{"formula": "AlAu5", "sg": "#189", "xc": "MACE-MPA-0 (machine-learned potential)", "C44 [GPa]": 15.56, "Poisson's ratio from the Hill-averaged bulk and shear moduli": 0.448, "isotropic aggregate VP [km s⁻¹]": 3.092, "polycrystalline shear wave velocity [km s⁻¹]": 0.948, "Debye temperature (elastic) [K]": 123.6}
{"formula": "Cu8Se", "sg": "I4/mmm", "xc": "PET-MAD-S 1.6 (machine-learned potential)", "C44 [GPa]": 55.71, "Poisson's ratio from the Hill-averaged bulk and shear moduli": 0.362, "isotropic aggregate VP [km s⁻¹]": 4.375, "polycrystalline shear wave velocity [km s⁻¹]": 2.033, "Debye temperature (elastic) [K]": 294.7}
{"formula": "Nb5VW4", "sg": "#123", "xc": "SevenNet-0 (machine-learned potential)", "C44 [GPa]": 28.94, "Poisson's ratio from the Hill-averaged bulk and shear moduli": 0.428, "isotropic aggregate VP [km s⁻¹]": 4.774, "polycrystalline shear wave velocity [km s⁻¹]": 1.692, "Debye temperature (elastic) [K]": 223.3}
{"formula": "Hf2N3V", "sg": "#164", "xc": "SevenNet-l3i5 (machine-learned potential)", "C44 [GPa]": 100.2, "Poisson's ratio from the Hill-averaged bulk and shear moduli": 0.343, "isotropic aggregate VP [km s⁻¹]": 5.370, "polycrystalline shear wave velocity [km s⁻¹]": 2.624, "Debye temperature (elastic) [K]": 399.4}
{"formula": "LiGaSe2", "sg": "I-42d", "xc": "PET-MAD-S 1.6+D3(BJ) (machine-learned potential)", "C44 [GPa]": 28.77, "frequency of the highest optical mode at Γ in the computed cell [1/cm]": 358.5, "Poisson's ratio from the Hill-averaged bulk and shear moduli": 0.293, "isotropic aggregate VP [km s⁻¹]": 3.906, "polycrystalline shear wave velocity [km s⁻¹]": 2.112, "Debye temperature (elastic) [K]": 247.3}
{"formula": "Hf6Sn2Ge", "sg": "P-62m", "xc": "PET-OMAD-S (machine-learned potential)", "C44 [GPa]": 76.52, "Poisson's ratio from the Hill-averaged bulk and shear moduli": 0.300, "isotropic aggregate VP [km s⁻¹]": 3.916, "polycrystalline shear wave velocity [km s⁻¹]": 2.093, "Debye temperature (elastic) [K]": 253.4}
{"formula": "Ru5Sc4W", "sg": "#123", "xc": "SevenNet-l3i5 (machine-learned potential)", "C44 [GPa]": 38.15, "Poisson's ratio from the Hill-averaged bulk and shear moduli": 0.367, "isotropic aggregate VP [km s⁻¹]": 4.998, "polycrystalline shear wave velocity [km s⁻¹]": 2.288, "Debye temperature (elastic) [K]": 303.1}
{"formula": "AlNb5W4", "sg": "#123", "xc": "PET-MAD-S 1.6 (machine-learned potential)", "C44 [GPa]": 57.46, "Poisson's ratio from the Hill-averaged bulk and shear moduli": 0.336, "isotropic aggregate VP [km s⁻¹]": 4.524, "polycrystalline shear wave velocity [km s⁻¹]": 2.247, "Debye temperature (elastic) [K]": 292.1}
{"formula": "Pd2PtSn3Y3", "sg": "#189", "xc": "PET-MAD-S 1.6 (machine-learned potential)", "C44 [GPa]": 55.60, "Poisson's ratio from the Hill-averaged bulk and shear moduli": 0.286, "isotropic aggregate VP [km s⁻¹]": 4.193, "polycrystalline shear wave velocity [km s⁻¹]": 2.296, "Debye temperature (elastic) [K]": 273.1}
{"formula": "FePt6V2", "sg": "#189", "xc": "SevenNet-0 (machine-learned potential)", "remark": "not the ground state", "C44 [GPa]": 25.34, "Poisson's ratio from the Hill-averaged bulk and shear moduli": 0.407, "isotropic aggregate VP [km s⁻¹]": 4.091, "polycrystalline shear wave velocity [km s⁻¹]": 1.618, "Debye temperature (elastic) [K]": 223.3}
{"formula": "AuBi2Pd3Sb6", "sg": "#148", "xc": "PET-OMat-S (machine-learned potential)", "C44 [GPa]": 23.90, "Poisson's ratio from the Hill-averaged bulk and shear moduli": 0.374, "isotropic aggregate VP [km s⁻¹]": 3.357, "polycrystalline shear wave velocity [km s⁻¹]": 1.507, "Debye temperature (elastic) [K]": 173.2}
{"formula": "Hf4BiAsP2", "sg": "P-6m2", "xc": "MACE-MPA-0 (machine-learned potential)", "C44 [GPa]": 113.6, "Poisson's ratio from the Hill-averaged bulk and shear moduli": 0.265, "isotropic aggregate VP [km s⁻¹]": 4.547, "polycrystalline shear wave velocity [km s⁻¹]": 2.570, "Debye temperature (elastic) [K]": 313.1}
{"formula": "CoPdTi4", "sg": "#123", "xc": "MACE-MPA-0 (machine-learned potential)", "remark": "doubtful: it relaxed to a cell whose proportions differ from the given one's by over 8%", "C44 [GPa]": 67.44, "Poisson's ratio from the Hill-averaged bulk and shear moduli": 0.367, "isotropic aggregate VP [km s⁻¹]": 5.824, "polycrystalline shear wave velocity [km s⁻¹]": 2.669, "Debye temperature (elastic) [K]": 361.2}
{"formula": "NiPdSb", "sg": "#216", "xc": "DFT-PBEsol", "C44 [GPa]": 14.84, "Poisson's ratio from the Hill-averaged bulk and shear moduli": 0.440, "isotropic aggregate VP [km s⁻¹]": 4.226, "polycrystalline shear wave velocity [km s⁻¹]": 1.385, "Debye temperature (elastic) [K]": 183.4}
{"formula": "CoNiP4W2", "sg": "#164", "xc": "PET-OMat-S (machine-learned potential)", "C44 [GPa]": 142.0, "Poisson's ratio from the Hill-averaged bulk and shear moduli": 0.265, "isotropic aggregate VP [km s⁻¹]": 5.928, "polycrystalline shear wave velocity [km s⁻¹]": 3.352, "Debye temperature (elastic) [K]": 467.0}
{"formula": "Al2Ta3W3", "sg": "#155", "xc": "PET-OMAD-S (machine-learned potential)", "C44 [GPa]": 110.6, "Poisson's ratio from the Hill-averaged bulk and shear moduli": 0.305, "isotropic aggregate VP [km s⁻¹]": 4.705, "polycrystalline shear wave velocity [km s⁻¹]": 2.493, "Debye temperature (elastic) [K]": 328.7}
{"formula": "PtNi2Cu4", "sg": "R3m", "xc": "EAM (force field)", "C44 [GPa]": 47.54, "Poisson's ratio from the Hill-averaged bulk and shear moduli": 0.327}
{"formula": "ZrNbMn4", "sg": "P-3m1", "xc": "PET-OMat-S (machine-learned potential)", "C44 [GPa]": 46.59, "Poisson's ratio from the Hill-averaged bulk and shear moduli": 0.380, "isotropic aggregate VP [km s⁻¹]": 5.399, "polycrystalline shear wave velocity [km s⁻¹]": 2.379, "Debye temperature (elastic) [K]": 333.5}
{"formula": "N7Nb4TaV2", "sg": "#187", "xc": "PET-OMat-S (machine-learned potential)", "C44 [GPa]": 179.5, "Poisson's ratio from the Hill-averaged bulk and shear moduli": 0.234}
{"formula": "AgFr3K2P2", "sg": "#166", "xc": "DFT-r2SCAN", "C44 [GPa]": 5.99, "Poisson's ratio from the Hill-averaged bulk and shear moduli": 0.306, "isotropic aggregate VP [km s⁻¹]": 2.428, "polycrystalline shear wave velocity [km s⁻¹]": 1.282, "Debye temperature (elastic) [K]": 128.5}
{"formula": "Cd2Pb4Se5Te", "sg": "#164", "xc": "PET-OMAD-S (machine-learned potential)", "C44 [GPa]": 31.03, "Poisson's ratio from the Hill-averaged bulk and shear moduli": 0.320, "isotropic aggregate VP [km s⁻¹]": 3.138, "polycrystalline shear wave velocity [km s⁻¹]": 1.615, "Debye temperature (elastic) [K]": 179.3}
{"formula": "MgRh2W", "sg": "#123", "xc": "PET-OMat-S (machine-learned potential)", "C44 [GPa]": 112.8, "Poisson's ratio from the Hill-averaged bulk and shear moduli": 0.271, "isotropic aggregate VP [km s⁻¹]": 5.000, "polycrystalline shear wave velocity [km s⁻¹]": 2.801, "Debye temperature (elastic) [K]": 375.6}
{"formula": "Al2HfO9Sr3", "sg": "#164", "xc": "MACE-MPA-0 (machine-learned potential)", "C44 [GPa]": 71.84, "Poisson's ratio from the Hill-averaged bulk and shear moduli": 0.304}
{"formula": "MnFe3Co3", "sg": "R3m", "xc": "MEAM (force field)", "C44 [GPa]": 46.39, "Poisson's ratio from the Hill-averaged bulk and shear moduli": 0.353, "isotropic aggregate VP [km s⁻¹]": 5.629, "polycrystalline shear wave velocity [km s⁻¹]": 2.680, "Debye temperature (elastic) [K]": 397.0}
{"formula": "Au2GaSr", "sg": "#194", "xc": "PET-OMAD-S (machine-learned potential)", "C44 [GPa]": 20.82, "Poisson's ratio from the Hill-averaged bulk and shear moduli": 0.324, "isotropic aggregate VP [km s⁻¹]": 2.916, "polycrystalline shear wave velocity [km s⁻¹]": 1.487, "Debye temperature (elastic) [K]": 175.0}
{"formula": "Ta3Ag2", "sg": "I4/mmm", "xc": "EAM (force field)", "remark": "doubtful: it relaxed to a cell whose proportions differ from the given one's by over 8%", "C44 [GPa]": 73.95, "Poisson's ratio from the Hill-averaged bulk and shear moduli": 0.350, "isotropic aggregate VP [km s⁻¹]": 3.818, "polycrystalline shear wave velocity [km s⁻¹]": 1.833, "Debye temperature (elastic) [K]": 232.9}
{"formula": "CoIr", "sg": "#160", "xc": "SevenNet-l3i5 (machine-learned potential)", "remark": "not the ground state", "C44 [GPa]": 107.7, "Poisson's ratio from the Hill-averaged bulk and shear moduli": 0.309}
{"formula": "Se2TeZn3", "sg": "#22", "xc": "DFT-r2SCAN", "C44 [GPa]": 38.70, "Poisson's ratio from the Hill-averaged bulk and shear moduli": 0.294, "isotropic aggregate VP [km s⁻¹]": 4.236, "polycrystalline shear wave velocity [km s⁻¹]": 2.290, "Debye temperature (elastic) [K]": 262.4}
{"formula": "Br4CsH2Rb", "sg": "#97", "xc": "DFT-PBEsol", "C44 [GPa]": 4.80, "frequency of the highest optical mode at Γ in the computed cell [1/cm]": 1006, "Poisson's ratio from the Hill-averaged bulk and shear moduli": 0.303, "isotropic aggregate VP [km s⁻¹]": 2.295, "polycrystalline shear wave velocity [km s⁻¹]": 1.220, "Debye temperature (elastic) [K]": 128.0}
{"formula": "Al3Ba5Ga2Sn", "sg": "#187", "xc": "PET-MAD-S 1.6 (machine-learned potential)", "C44 [GPa]": 22.13, "Poisson's ratio from the Hill-averaged bulk and shear moduli": 0.224}
{"formula": "AgCu2Pt", "sg": "#123", "xc": "PET-OMat-S (machine-learned potential)", "C44 [GPa]": 76.37, "Poisson's ratio from the Hill-averaged bulk and shear moduli": 0.338, "isotropic aggregate VP [km s⁻¹]": 4.103, "polycrystalline shear wave velocity [km s⁻¹]": 2.029, "Debye temperature (elastic) [K]": 279.8}
{"formula": "Hg4MgSTe4", "sg": "#119", "xc": "DFT-PBEsol", "C44 [GPa]": 16.88, "Poisson's ratio from the Hill-averaged bulk and shear moduli": 0.365, "isotropic aggregate VP [km s⁻¹]": 2.922, "polycrystalline shear wave velocity [km s⁻¹]": 1.347, "Debye temperature (elastic) [K]": 141.8}